First-principles data

When a Zr atom (bonded to 6 O at 2.08 to 2.40 Å and 1 F at 2.15 Å; bonded to the added F; 2.8 Å into the orthorhombic Hf0.5Zr0.5O2 from the electrode's outer plane that the polarization points towards) at F on O's site (1.1 Å outside the electrode's outer plane that the polarization points towards) in a stack of orthorhombic Hf0.5Zr0.5O2 between TiN(111) electrodes is calculated with PBEsol ΔSCF on r2SCAN geometries (remark: atoms' shifts narrowly missed their lab check; one small model of the interface; includes a wider rearrangement of the stack; atoms move off their sites; the stack's own moments are left out; without the defect, a final state screened by an electron from the metal, up to 1 eV under the poorly screened one; a final state screened by an electron from the metal, up to 1 eV under the poorly screened one), the XPS binding-energy shift of Zr 3d from the same atom's defect-free value is -0.06 eV, the Zr 3d core-level shift in the initial-state approximation, with respect to the same atom in the absence of the defect is 0.19 eV and the final-state component of the Zr 3d CLS vs. the same atom in the defect-free cell is -0.25 eV.